compound  space group  method  band-gap shift per unit pressure [meV/GPa]  calculated slope of Eg versus the natural logarithm of volume [eV]  calculated direct band gap deformation potential ∂Eg,dir/∂ln V [eV]  d ln M/d ln V  K [GPa]
orthorhombic MoTaS4  #35  r2SCAN+rVV10  -42.9  1.62  1.00  2.55  37.7